Simulation summary

Q: What does ωB97M-V/SMD//B3LYP-D4 give for aqueous Si-N bond cleavage of Si(NH<sub>2</sub>)<sub>2</sub>-NH in the Si(NH<sub>2</sub>)<sub>2</sub>NH(SiH<sub>2</sub>NH) ring (silicon nitride cluster model) by HF with H<sub>3</sub>O⁺ (3 extra explicit H2O, [preassociated etchant] = 1 M, associative mechanism) (remark: this method missed its lab check; ωB97M-V's Si-N barriers are far below those from measured etch rates)?
A: The continuum solvation contribution to ΔG‡ at 25 °C is 4.5 kJ mol⁻¹, the zero-point correction to the Gibbs free energy barrier at 25 °C is -4.5 kJ mol⁻¹, the ΔH‡_thermal (25 °C, excl. ZPE) is -1.8 kJ mol⁻¹ and the −TΔS contribution to ΔG‡ at 25 °C is 3.0 kJ mol⁻¹.

Q: What does HSE give for a N-for-C substitution paired with an O-for-C substitution (N<sub>C</sub>–O<sub>C</sub>) in 4H-carborundum (both defect sites at hexagonal (h) C positions, net magnetization 1 μB in charge state +2 and 0 μB in charge state +1, with charge state +1 in a metastable structure) (remark: the pair isn't bound at some charges; such values missed their lab check)?
A: The emission bandwidth at 0 K for electron capture by a center of charge +2 is 0.30 eV.

Task: estimate the LDA result for an α-In2Se3-type monolayer of GaInSe2Te (Se-Ga-Te-In-Se from the bottom) (the polar form is the one with its fourfold metal below, in a form with one fourfold metal, as in the polar form, but sheared, on the polar form's lattice) (remark: not checked against measurements; rough, as the gap is nearly or fully closed; the gap closes away from the polar form, so it's sensitive to the k-mesh).
Answer: energy relative to the polar form -1.16 meV per 5-atom cell

Task: estimate the rev-vdW-DF2 result for an adsorbed Ta4 cluster on an α-cristobalite SiO<sub>2</sub>(101) slab with areal densities of 2.4 nm⁻² for OSi(CH3)3 and 2.4 nm⁻² for OH (no chemical reaction with the support) (remark: the same calculation in r2SCAN+rVV10 missed its lab check; may include a change of the surface itself; an atom lies within the surface; the two forms lie at unlike depths, so it's no preference of shape; rests on an intact structure that is metastable against reacting with the surface; the flat form isn't level).
Answer: energy change on going from the flat-lying to the heaped or upright form -0.83 eV

Task: estimate the r2SCAN+rVV10//rev-vdW-DF2 result for CH<sub>2</sub> adsorbed on Si-terminated CoSi<sub>2</sub>(111) precovered with 5.4 N per nm² (supercell area of 1.12 nm²) (remark: the same calculation in rev-vdW-DF2 missed its lab check on clean surfaces; the surface itself rearranges; the layer rearranges into a lower form than its reference; may include a further rebuilding of the surface; the layer is metastable).
Answer: formation energy w.r.t. CH<sub>4</sub>(g) + H<sub>2</sub>(g) 0.78 eV and change in adsorbate binding energy from the clean surface (positive = weakened, negative = strengthened) 0.02 eV

Q: What does rev-vdW-DF2 give for surface-bound MoO<sub>3</sub> on the (321) facet of molybdenum (supercell area of 1.11 nm²)?
A: The work function Φ at 8.1 nm⁻² is 5.88 eV and the mean atoms-in-molecules (Bader) net charge per adsorbate at 8.1 per square nanometre is -0.99 e.

Task: estimate the r2SCAN ΔSCF on r2SCAN+rVV10 geometries result for a C atom (bonded to 2 H, C and Zn, and to Hf of the surface) of intact adsorbed ZnEt2 on pristine monoclinic HfO<sub>2</sub>(001) (adsorbed at an areal density of 0.95/nm²) (remark: not checked against measurements; the surface is metastable, as it has a lower form).
Answer: C 1s CLS relative to C bonded to 2 H, C and Zn in gas-phase DEZ -0.11 eV, C 1s core-level binding energy shift, initial-state term, relative to C bonded to 2 H, C and Zn in diethylzinc vapor 1.30 eV and final-state (screening) part of the C 1s shift (relative to C bonded to 2 H, C and Zn in gaseous ZnEt2) -1.41 eV

Q: What does RPBE give for diffusion of the pair of substitutional As and a vacancy on Si sites along the (211) twin boundary in C11b MoSi2 (remark: not checked against measurements)?
A: The segregation energy referenced to the identical defect in bulk MoSi<sub>2</sub> (negative values favor segregation) is -0.77 eV.

Q: What does PBEsol + non-self-consistent spin-orbit coupling on rescaled r2SCAN geometries give for a free-standing 0.94 nm diameter [100] nanowire of OsSi [Pm-3m] (16 atoms per repeat, as Os8Si8) (remark: functionals differ widely on its moments; its moments gain little, and may vanish with more k-points)?
A: The DOS at E<sub>F</sub> is 0.763 states/(eV atom).

Task: estimate the HSE result for missing O atom with H added, near the boundary of amorphous HfO<sub>2</sub> on amorphous Al<sub>2</sub>O<sub>3</sub> (d<sub>int</sub> = 0.9 Å (in a-HfO<sub>2</sub>, from interface #1)) (remark: one site in one model; the defect moves or rebonds away from this site; a lower structure may be missing; the passivant doesn't stay bonded at the defect; includes a wider rearrangement of the stack; not checked against measurements).
Answer: H binding energy relative to interstitial H 5.8 Å into a-HfO<sub>2</sub>, positive if bound, E<sub>F</sub> at the VBM of a-HfO<sub>2</sub> -0.39 eV and E<sub>B</sub>, positive when bound, relative to interstitial H 5.8 Å deep in amorphous HfO<sub>2</sub>, E<sub>F</sub> at the centre of the amorphous HfO<sub>2</sub> gap -0.39 eV

Task: estimate the r2SCAN on r2SCAN+rVV10 geometries result for a free-standing (101) slab of polar orthorhombic (Pca21) ZrO<sub>2</sub> with 8 cation layers (polar along c, each face carrying 1 HF per 37 Å² surface cell) (remark: not checked against measurements; includes the effect of the field from its faces' net charge; it may have no barrier to the lower form; only metastable).
Answer: surface excess energy per unit area relative to the parent crystal and gaseous HF at 0 K, averaged over both sides 0.700 J/m2 and total energy referenced to the bulk monoclinic (P21/c) crystal and isolated HF molecules at T = 0 K 252.5 meV per cation

Q: What does LAK on r2SCAN geometries give for an O atom (bonded to 2 Ga and 1 Zn; 3.72 Å from the defect) at an O vacancy with one H 2.8 Å away (charge -1; as H on metal; the missing O was bonded to 2 Ga and 1 Zn; the metals nearest to the vacant site are Ga at 1.5 Å, Zn at 1.9 Å, Ga at 2.1 Å, Zn at 3.3 Å and Ga at 3.4 Å) in amorphous ternary oxide containing gallium and zinc in a mole ratio of 1 to 1 (remark: such values missed their lab check; a learned potential made the glass; metals trap two of the electrons)?
A: The ¹⁷O quadrupolar coupling constant C_Q is 3.53 MHz.

Task: estimate the r2SCAN on HSE06 geometries result for Sc on Al's site in α-Al2O3 [R-3c] (charge -1, spin 1/2, about C1 symmetry, nucleus: O with 3 Al at 1.81 to 1.95 Å and 1 Sc at 2.19 Å, 2.19 Å from the atom with the most spin, the highest in isotropic coupling's size of 3 such) (remark: in a test radical the isotropic part was over 25% off the all-electron value).
Answer: isotropic ¹⁷O hyperfine constant A<sub>iso</sub> -14.8 MHz and ¹⁷O anisotropic HFCC A<sub>aniso</sub> (A∥ = A<sub>iso</sub> + 2A_aniso) -1.35 MHz

Task: estimate the PBEsol on HSE06 geometries result for an O vacancy with added S (charge 0; 0.6 Å into the amorphous Al2O3 from the interface; nearest its centre are S at 0.0 Å, Al at 2.3 Å and Al at 2.3 Å) in a stack of amorphous InGa<sub>3</sub>Zn<sub>2</sub>O<sub>8</sub> with an amorphous Al<sub>2</sub>O<sub>3</sub> overlayer (remark: atoms' shifts narrowly missed their lab check; one small model of the interface; includes a wider rearrangement of the stack).
Answer: initial-state O 1s BE with the defect minus that without it, for one atom 3.3 Å from the defect center 0.13 eV and initial-state O 1s BE with the defect minus that without it, for one atom 3.4 Å from the defect center 0.23 eV

Task: estimate the optB88-vdW//rev-vdW-DF2 result for N<sub>2</sub>O* dissociation to NO* and N* on the Ir(111) surface at a Cp precoverage of 1.9 nm⁻² (supercell area of 1.61 nm²) (remark: not checked against measurements; the layer rearranges into a lower form than its reference; the layer has a lower arrangement that the search missed).
Answer: ΔE<sub>rxn</sub> (species adsorbed separately) -0.96 eV

Q: What does HSE give for Li on Zn's site next to a vacancy of Zn in wurtzite ZnO [P63mc] (charge -1, spin 1, about C1 symmetry, nucleus: Zn with 4 O at 1.95 to 1.97 Å, 1.97 Å from the atom with the most spin, the higher in isotropic coupling's size of 2 such) (remark: the isotropic part lacks core polarization)?
A: The ⁶⁷Zn isotropic hyperfine interaction A<sub>iso</sub> is -10.3 MHz and the b(⁶⁷Zn) (hyperfine convention A∥ = a + 2b) is -0.87 MHz.